DFT results

TaNbN$_{2}$ in Imm2 by MACE-MPA-0 (machine-learned potential) => volume 10.9 Å³ per atom
WMo2Si6 in C222 by DFT-PBEsol => volume 13.2 Å³ per atom
Fe$_{3}$Co$_{3}$Ga$_{2}$C in P4mm, -0.5% (001) biaxial strain by DFT-PBE => volume 11.3 Å³ per atom
Mo$_{4}$SeTe$_{7}$ in Pm, -1.6% (001) biaxial strain by rev-vdW-DF2 => volume 24.2 Å³ per atom
LiAgCu in Imma by LAK => volume 17.6 Å³ per atom
RuCo in P3m1 by MACE-MPA-0 (machine-learned potential) => volume 12.6 Å³ per atom
Nb2Ta3 in I4/mmm by optB88-vdW => volume 18.2 Å³ per atom
Si$_{5}$Ge$_{2}$Sn$_{3}$ in Cm, +3% (001) biaxial strain by DFT-PBEsol => volume 25.1 Å³ per atom